compound & system & method & remark & result \\
\hline
a-InGaZnO (In:Ga:Zn = 10:1:1) & In atom (bonded to 4 O; to 5 O without the defect; 2.14 Å from the defect) at an O vacancy with one H 2.7 Å away (charge -1; as H on metal; the missing O was bonded to 3 In; the metals nearest to the vacant site are Ga at 1.6 Å, In at 2.1 Å, In at 2.1 Å, In at 2.2 Å and In at 3.9 Å) & r2SCAN meta-GGA & such values missed their lab check, which had only other elements; a learned potential made the glass; it may ionize in a larger cell; metals trap two of the electrons, and in HSE06 such forms are almost never as stable as charge +1 & quadrupole coupling C_Q of ¹¹⁵In 206 MHz; field-gradient asymmetry η 0.83 \\
a-InGaZnO (In:Ga:Zn = 1:2:1) & In atom (bonded to 5 O; 3.93 Å from the defect) at interstitial H (charge +1; as a hydroxyl; nearest metals Ga at 2.5 Å, Ga at 2.5 Å, Zn at 2.9 Å, In at 3.0 Å and In at 3.9 Å) & r2SCAN meta-GGA & such values missed their lab check, which had only other elements; a learned potential made the glass; the sign means little, as η is near 1 & quadrupole coupling C_Q of ¹¹⁵In -148 MHz; field-gradient asymmetry η 0.96 \\
amorphous In-Ga-Zn oxide (In:Ga:Zn = 5:1:6) & In atom (neighbours O at 2.04, 2.04, 2.06 and 2.06 Å; nearest metal Ga at 3.16 Å; 2.24 Å from the defect) at an O vacancy (charge +2; the missing O was bonded to 2 In and 2 Zn; nearest metals Zn at 2.2 Å, In at 2.2 Å, Zn at 2.6 Å, In at 2.6 Å and Ga at 3.3 Å) & HSE06 on r2SCAN geometries & such values missed their lab check, which had only other elements; a learned potential made the glass & quadrupole coupling C_Q of ¹¹⁵In -78 MHz; field-gradient asymmetry η 0.27 \\
amorphous In-Ga-Zn oxide (In:Ga:Zn = 5:1:3) & In atom (bonded to 6 O at 2.15 to 2.26 Å), defect-free, quenched sample 6 & LAK on r2SCAN geometries & such values missed their lab check, which had only other elements; a learned potential made the glass; the sign means little, as η is near 1 & quadrupole coupling C_Q of ¹¹⁵In -113 MHz \\
a-InGaZnO (In:Ga:Zn = 4:1:1) & In atom (bonded to 6 O; 2.55 Å from the defect) at interstitial H (charge +1; as a hydroxyl; nearest metals In at 2.5 Å, Zn at 2.5 Å, In at 2.6 Å, In at 2.8 Å and In at 3.0 Å) & LAK on r2SCAN geometries & such values missed their lab check, which had only other elements; a learned potential made the glass & quadrupole coupling C_Q of ¹¹⁵In -299 MHz \\
amorphous In-Zn-O with In:Zn = 1:5 & In atom (with a share of the trapped electrons; neighbours O at 2.16, 2.17 and 2.21 Å; nearest metal Zn at 2.77 Å; 1.7 Å from the defect) at an O vacancy (charge 0; the missing O was bonded to 2 In and 2 Zn; nearest metals In at 1.7 Å, Zn at 1.9 Å, Zn at 2.1 Å, In at 2.9 Å and Zn at 3.2 Å) & r2SCAN meta-GGA & such values missed their lab check, which had only other elements; a learned potential made the glass; it may ionize in a larger cell & quadrupole coupling C_Q of ¹¹⁵In 331 MHz; field-gradient asymmetry η 0.34 \\
amorphous In-Ga-O with In:Ga = 1:1 & In atom (bonded to 5 O; 2.75 Å from the defect) at interstitial H (charge +1; as a hydroxyl; nearest metals Ga at 2.3 Å, Ga at 2.5 Å, In at 2.7 Å, In at 2.8 Å and Ga at 3.3 Å) & r2SCAN meta-GGA & such values missed their lab check, which had only other elements; a learned potential made the glass; includes a lasting rearrangement of the glass & quadrupole coupling C_Q of ¹¹⁵In 127 MHz; field-gradient asymmetry η 0.41 \\
amorphous In-Zn-O with In:Zn = 5:1 & In atom (bonded to 5 O and 1 H; to 5 O without the defect; 1.80 Å from the defect) at an O vacancy holding one H (charge +1; as H on metal; the missing O was bonded to 3 In and 1 Zn; nearest metals In at 1.8 Å, In at 2.0 Å, Zn at 2.2 Å, In at 2.4 Å and In at 3.4 Å) & HSE06 on r2SCAN geometries & such values missed their lab check, which had only other elements; a learned potential made the glass; includes a lasting rearrangement of the glass & quadrupole coupling C_Q of ¹¹⁵In -176 MHz \\
amorphous In-Ga-Zn oxide (In:Ga:Zn = 2:1:3) & In atom (bonded to 5 O; to 6 O without the defect; 2.44 Å from the defect) at an O vacancy (charge +2; the missing O was bonded to 2 In and 2 Zn; nearest metals In at 2.4 Å, In at 2.4 Å, Zn at 2.6 Å, Zn at 3.4 Å and Zn at 3.5 Å) & HSE06 on r2SCAN geometries & such values missed their lab check, which had only other elements; a learned potential made the glass & quadrupole coupling C_Q of ¹¹⁵In 251 MHz \\
a-InGaZnO (In:Ga:Zn = 3:2:1) & In atom (bonded to 5 O; to 6 O without the defect; 2.83 Å from the defect) at interstitial H (charge -1; as a hydroxyl; nearest metals In at 2.5 Å, In at 2.6 Å, Ga at 2.6 Å, In at 2.6 Å and In at 2.8 Å) & LAK on r2SCAN geometries & such values missed their lab check, which had only other elements; a learned potential made the glass; it may ionize in a larger cell; metals trap two of the electrons, and in HSE06 such forms are almost never as stable as charge +1 & quadrupole coupling C_Q of ¹¹⁵In -127 MHz \\
amorphous In-Zn oxide (In:Zn = 2:1) & In atom (bonded to 5 O; to 6 O without the defect; 2.83 Å from the defect) at an O vacancy (charge 0; the missing O was bonded to 4 In; nearest metals In at 1.4 Å, In at 2.0 Å, In at 2.4 Å, In at 2.8 Å and Zn at 3.7 Å) & HSE06 on r2SCAN geometries & such values missed their lab check, which had only other elements; a learned potential made the glass & quadrupole coupling C_Q of ¹¹⁵In -85 MHz \\
amorphous In-Ga-Zn oxide (In:Ga:Zn = 2:3:1) & In atom (bonded to 6 O; 2.78 Å from the defect) at interstitial H (charge -1; as a hydroxyl; nearest metals Zn at 2.2 Å, In at 2.4 Å, In at 2.6 Å, In at 2.8 Å and Ga at 3.3 Å) & LAK on r2SCAN geometries & such values missed their lab check, which had only other elements; a learned potential made the glass; metals trap two of the electrons, and in HSE06 such forms are almost never as stable as charge +1 & quadrupole coupling C_Q of ¹¹⁵In -380 MHz \\
amorphous In-Ga-O with In:Ga = 3:1 & In atom (bonded to 5 O at 2.04 to 2.22 Å), defect-free, quenched sample 5 & LAK on r2SCAN geometries & such values missed their lab check, which had only other elements; a learned potential made the glass & quadrupole coupling C_Q of ¹¹⁵In 277 MHz \\
a-InGaZnO (In:Ga:Zn = 3:1:2) & In atom (bonded to 5 O; 3.99 Å from the defect) at interstitial H (charge +1; as a hydroxyl; nearest metals Zn at 2.3 Å, Zn at 2.5 Å, Zn at 2.8 Å, Ga at 3.1 Å and Zn at 3.1 Å) & HSE06 on r2SCAN geometries & such values missed their lab check, which had only other elements; a learned potential made the glass & quadrupole coupling C_Q of ¹¹⁵In -167 MHz \\
amorphous In-Zn-O with In:Zn = 1:3 & In atom (bonded to 6 O; to 5 O without the defect; 3.05 Å from the defect) at an O vacancy with one H 3.4 Å away (charge -1; as H on metal; the missing O was bonded to 3 In and 1 Zn; the metals nearest to the vacant site are In at 1.7 Å, Zn at 2.0 Å, Zn at 2.2 Å, Zn at 2.7 Å and Zn at 3.0 Å) & LAK on r2SCAN geometries & such values missed their lab check, which had only other elements; a learned potential made the glass; it may ionize in a larger cell; metals trap two of the electrons, and in HSE06 such forms are almost never as stable as charge +1 & quadrupole coupling C_Q of ¹¹⁵In 269 MHz \\
amorphous InGaZnO4 generated with a cooling rate of 3 K/ps & In atom (bonded to 5 O at 2.02 to 2.20 Å), defect-free, quenched sample 6 & LAK on r2SCAN geometries & such values missed their lab check, which had only other elements; a learned potential made the glass; the sign means little, as η is near 1 & quadrupole coupling C_Q of ¹¹⁵In 84 MHz \\
amorphous In-Ga-O with In:Ga = 1:2 & In atom (with a share of the trapped electrons; neighbours O at 2.09, 2.17, 2.17, 2.23 and 2.35 Å; nearest metal Ga at 2.73 Å; 4.86 Å from the defect) at interstitial H (charge -1; as a hydroxyl; nearest metals Ga at 2.4 Å, Ga at 2.5 Å, Ga at 2.5 Å, In at 2.9 Å and Ga at 3.2 Å) & r2SCAN meta-GGA & such values missed their lab check, which had only other elements; a learned potential made the glass; metals trap two of the electrons, and in HSE06 such forms are almost never as stable as charge +1 & quadrupole coupling C_Q of ¹¹⁵In -99 MHz; field-gradient asymmetry η 0.35 \\
amorphous In-Zn-O with In:Zn = 1:1 & In atom (with a share of the trapped electrons; neighbours O at 2.11, 2.22, 2.27 and 2.34 Å; nearest metal Zn at 2.57 Å; 1.97 Å from the defect) at an O vacancy with one H 2.0 Å away (charge -1; as H on metal; the missing O was bonded to 3 In and 1 Zn; the metals nearest to the vacant site are Zn at 1.5 Å, In at 2.0 Å, In at 2.3 Å, In at 2.8 Å and In at 3.0 Å) & HSE06 on r2SCAN geometries & such values missed their lab check, which had only other elements; a learned potential made the glass; it may ionize in a larger cell; metals trap two of the electrons, and in HSE06 such forms are almost never as stable as charge +1 & quadrupole coupling C_Q of ¹¹⁵In -427 MHz; field-gradient asymmetry η 0.62 \\
amorphous In-Ga-O with In:Ga = 1:5 & In atom (bonded to 5 O; 3.13 Å from the defect) at interstitial H (charge +1; as a hydroxyl; nearest metals Ga at 2.3 Å, Ga at 2.5 Å, Ga at 2.7 Å, In at 2.9 Å and In at 3.1 Å) & HSE06 on r2SCAN geometries & such values missed their lab check, which had only other elements; a learned potential made the glass & quadrupole coupling C_Q of ¹¹⁵In 304 MHz \\
amorphous In-Ga-O with In:Ga = 2:1 & In atom (bonded to 5 O at 2.08 to 2.18 Å), defect-free, quenched sample 3 & LAK on r2SCAN geometries & such values missed their lab check, which had only other elements; a learned potential made the glass & quadrupole coupling C_Q of ¹¹⁵In 225 MHz \\
amorphous In2O3 & In atom (bonded to 5 O; 3.65 Å from the defect) at two interstitial H from a split H2 (charge 0; as one H on metal and a hydroxyl; the metals nearest to either H are In at 1.7 Å, In at 2.7 Å, In at 2.8 Å, In at 2.9 Å and In at 3.2 Å) & LAK on r2SCAN geometries & such values missed their lab check, which had only other elements; a learned potential made the glass; includes a lasting rearrangement of the glass & quadrupole coupling C_Q of ¹¹⁵In -96 MHz \\
a-InGaZnO (In:Ga:Zn = 1:1:2) & In atom (bonded to 4 O and 1 H; to 5 O without the defect; 2.21 Å from the defect) at an O vacancy holding two H (charge +2; as one H on metal and a hydroxyl; the missing O was bonded to 1 In, 1 Ga and 2 Zn; nearest metals Zn at 2.0 Å, Zn at 2.0 Å, In at 2.2 Å, Ga at 2.4 Å and Zn at 3.4 Å) & LAK on r2SCAN geometries & such values missed their lab check, which had only other elements; a learned potential made the glass & quadrupole coupling C_Q of ¹¹⁵In 231 MHz \\
a-InGaZnO (In:Ga:Zn = 3:1:1) & In atom (bonded to 5 O; to 6 O without the defect; 2.01 Å from the defect) at an O vacancy (charge 0; the missing O was bonded to 3 In; nearest metals In at 1.7 Å, In at 1.9 Å, In at 2.0 Å, In at 3.6 Å and Zn at 3.7 Å) & r2SCAN meta-GGA & such values missed their lab check, which had only other elements; a learned potential made the glass & quadrupole coupling C_Q of ¹¹⁵In 182 MHz; field-gradient asymmetry η 0.50 \\
a-InGaZnO (In:Ga:Zn = 2:1:2) & In atom (bonded to 5 O; 2.52 Å from the defect) at an O vacancy with one H 3.2 Å away (charge -1; as H on metal; the missing O was bonded to 1 In, 1 Ga and 2 Zn; the metals nearest to the vacant site are Ga at 1.5 Å, In at 1.9 Å, Zn at 2.2 Å, In at 3.0 Å and In at 3.6 Å) & r2SCAN meta-GGA & such values missed their lab check, which had only other elements; a learned potential made the glass; metals trap two of the electrons, and in HSE06 such forms are almost never as stable as charge +1; the sign means little, as η is near 1 & quadrupole coupling C_Q of ¹¹⁵In -331 MHz; field-gradient asymmetry η 0.93 \\
amorphous In-Zn-O with In:Zn = 1:2 & In atom (bonded to 4 O; to 5 O without the defect; 2.44 Å from the defect) at an O vacancy (charge +2; the missing O was bonded to 1 In and 3 Zn; nearest metals Zn at 2.3 Å, In at 2.4 Å, Zn at 2.8 Å, Zn at 2.9 Å and Zn at 3.0 Å) & r2SCAN meta-GGA & such values missed their lab check, which had only other elements; a learned potential made the glass & quadrupole coupling C_Q of ¹¹⁵In 173 MHz; field-gradient asymmetry η 0.84 \\
a-InGaZnO (In:Ga:Zn = 1:3:2) & In atom (bonded to 5 O at 2.02 to 2.59 Å), defect-free, quenched sample 6 & r2SCAN with semicore states & such values missed their lab check, which had only other elements; a learned potential made the glass & quadrupole coupling C_Q of ¹¹⁵In -263 MHz \\